When an O atom (bonded to 2 In, 1 Ga and 1 Zn at 1.89 to 2.18 Å) in InGaZnO4 (amorphous, quench rate = 270 K/ps) (pristine, quenched model 2) is calculated with r²SCAN with semicore states (remark: such values missed their lab check; a learned potential made the glass), the quadrupole coupling C_Q of ¹⁷O is 2.41 MHz.